DFT results

DFT-r2SCAN run on La12Zn5Sn (Immm) finished: formation energy = -0.3 eV per atom
DFT-r2SCAN run on Ag2AsS2 (C2/m) finished: absorption of a small sphere in water (400 to 700 nm) = 10 μm²/μm³, absorption of a small sphere in water (700 to 1350 nm) = 11 μm²/μm³
DFT-r2SCAN run on Rb3Ag2O4 (Cmcm) finished: nearest neighbours (Ag–O) = 2.01 Å, nearest neighbours (Rb–O) = 2.76 Å
r2SCAN+U run on TlNp6O18 (P1) finished: net spin moment (with spin-orbit coupling) = 0.99 μB per formula unit
DFT-r2SCAN run on Nb2Ru3Si2 (R3m) finished: hole mass (in the ab plane) = 0.44 m_e, hole mass (along c) = 2.9 m_e
DFT-r2SCAN run on RbAg3S2 (C2/m) finished: elastic constant (C46) = 6.7 GPa
DFT-r2SCAN run on ZrTi5Fe6 (Cmmm) finished: permittivity at 633 nm (ε1) = 20, permittivity at 633 nm (ε2) = 35
DFT-r2SCAN run on BaAuIn4 (Cmcm) finished: colour CIELAB (L*) = 86, colour CIELAB (a*) = 1, colour CIELAB (b*) = 3, colour CIELAB (C*) = 3
DFT-r2SCAN run on Ca3MgIr3 (Cmcm), 193Ir Mössbauer spectroscopy finished: mean isomer shift against Ir metal = 1.94 mm/s
DFT-r2SCAN run on Y2AlSn2 (P4/mbm) finished: reflectance (450 nm) = 59 %, reflectance (550 nm) = 55 %, reflectance (633 nm) = 55 %, reflectance (650 nm) = 55 %
DFT-r2SCAN run on SnNbF6 (C2/m) finished: density = 3.62 g/cm³
DFT-HSE06 run on BaPdScS3 (Cmcm) finished: computed band gap = 0.0 eV